Computed values

According to r2SCAN meta-GGA, Fe0.71B0.22Mo0.07 amorphous alloy (remark: a learned potential made the glass) has a modulus of elasticity of 175.559 GPa. According to r2SCAN meta-GGA, amorphous Fe50Co31B13C6 (remark: a learned potential made the glass) has a modulus of elasticity of 159.998 GPa. According to r2SCAN meta-GGA, Ni0.6Zr0.26Al0.14 amorphous alloy (remark: a learned potential made the glass; the density missed its lab check) has a modulus of elasticity of 101.399 GPa, a mean coordination by solid-angle shells of 11.953 and a mean bond length by solid-angle shells of 2.698 Å. At the r2SCAN meta-GGA level, Mo0.72Al0.28 amorphous alloy (remark: a learned potential made the glass; the density missed its lab check) shows a modulus of elasticity of 150.271 GPa. According to r2SCAN meta-GGA, Fe0.73Si0.14Zr0.13 amorphous alloy (remark: a learned potential made the glass; the density missed its lab check) has a modulus of elasticity of 121.134 GPa, a mean coordination by solid-angle shells of 12.495 and a mean bond length by solid-angle shells of 2.664 Å. According to r2SCAN meta-GGA, Fe0.62B0.31C0.07 amorphous alloy (remark: a learned potential made the glass) has a modulus of elasticity of 188.083 GPa. At the r2SCAN meta-GGA level, amorphous Ni82P18 (remark: a learned potential made the glass) shows a modulus of elasticity of 118.421 GPa. At the r2SCAN meta-GGA level, Fe0.55B0.19Al0.17C0.09 amorphous alloy (remark: a learned potential made the glass) shows a modulus of elasticity of 162.915 GPa.